According to transition-state theory on rev-vdW-DF2//r2SCAN+rVV10, the reaction Ru(EtCp)2 → C14H17Ru* + H* (by C-H scission; Ru(EtCp)2 = bis(ethylcyclopentadienyl)ruthenium) at a full inhibitor layer of 1-octanethiol (bound by OctSH → C8H17S* + ½ H2; 5.7 per nm²), less one molecule per cell, on clean ruthenium (0001) surface (1.57 nm² surface unit cell, gas-phase pressure of 10 Pa) (remark: not checked against measurements; an unconfirmed saddle; assumes that the H is carried off; the reference layer relaxed to a lower form; with estimated vibrations) has a common logarithm of the net per-site reaction rate in s⁻¹ at 150 °C, competition from other reactions ignored of -16.0, a common logarithm of the net per-site reaction rate in s⁻¹ at 250 °C, competition from other reactions ignored of -13.3 and a common logarithm of the net per-site reaction rate in s⁻¹ at 350 °C, competition from other reactions ignored of -11.3.